Heusler Ru2CrSn, (111) surface, outermost layer 0.25 Cr (out of Cr), subsurface 0.75 Ru (out of Ru) and Sn; DFT (r2SCAN); work function Φ: 3.9 eV
BaZr0.476Sn0.524O3 [Pm-3m], randomly substituted solid solution; DFT (r2SCAN); ΔH_mix: -15.3 meV/atom; Ω (regular solution model): -0.306 eV per shared site; density: 6.68 g/cm^3; departure of the cell volume from Vegard's law (positive if larger): 0.0 %
wurtzite GaN [P63mc], In on Ga's site next to a vacancy of Ga; hybrid DFT (HSE06) (remark: In_Ga–v_Ga can rearrange into a lower defect); acceptor level (-/0) above Ev: 1.36 eV; acceptor level (-/0) below Ec: 1.83 eV; double acceptor level (2-/-) above Ev: 1.85 eV; double acceptor level (2-/-) below Ec: 1.35 eV; triple acceptor level (3-/2-) above Ev: 2.24 eV; triple acceptor level (3-/2-) below Ec: 0.96 eV
MgZn7O8 [P3m1], (21-30) surface, ending in Zn2O2 over Zn2O2 and Zn2O2, from the bulk band edges; hybrid DFT (HSE06); VBM depth below vacuum: 7.1 eV
Ba2La2ZnW2O12 [R-3], (0001) surface, outermost layer Ba, subsurface 3 O; DFT (r2SCAN); surface energy γ: 0.5 J m⁻²
IrI2Cl [C2/m]; r²SCAN+rVV10; calculated min. direct gap (incl. SOC): 1.41 eV
diamond cubic Si, C–H defect pair (C_i–H_i); DFT (r2SCAN); donor level (0/+) above Ev: 0.32 eV; acceptor level (-/0) above Ev: 0.81 eV
chalcopyrite AgInS2, Ag-on-In antisite (Ag_In); r²SCAN with HSE06 band edges (remark: further charges may be stable); double acceptor level (2-/-) above Ev: 1.18 eV; double acceptor level (2-/-) below Ec: 0.28 eV
α-Al2O3, La–Cu defect pair (La_Al–Cu_i); hybrid DFT (HSE06); pair binding energy (isolated defects minus complex) for (La_Al–Cu_i)••• formed from La_Al× + Cu_i•••: 0.40 eV; pair binding energy (isolated defects minus complex) for (La_Al–Cu_i)• formed from La_Al× + Cu_i•: 0.33 eV
TiFePt2 [I4/mmm], (001) surface, outermost layer half a layer of Pt, subsurface TiFe; DFT (r2SCAN); azimuthally averaged tensile surface stress: 1.7 N/m
Sc7Si2Te2 [Imm2]; DFT (r2SCAN); magnetic moment: 0.0 μB/atom
LaPd2Ga [Pnma], neutral vacant Ga site (Va_Ga), Ga-rich; DFT (r2SCAN); formation energy without structural relaxation: 2.34 eV; change in total magnetization: 0.0 Bohr magnetons
Ti3Sn [Cmcm]; DFT (r2SCAN); DOS(EF) (with SOC): 0.56 per eV per atom
Bi2MgSe4 [R-3m], Bi-site Pb (Pb_Bi); hybrid DFT (HSE06); acceptor level (-/0) above Ev: 0.00 eV; acceptor level (-/0) below Ec: 1.20 eV
Zr5BN4 [I4/m], (100) surface, ending in half a plane of ZrB over ZrN; DFT (r2SCAN); azimuthally averaged tensile surface stress: 1.7 N/m
ZnAlCrS4 [Imma], (101) surface, ending in half a plane of Al over Zn, from the bulk band edges; hybrid DFT (HSE06); E_vac − E_CBM: 3.1 eV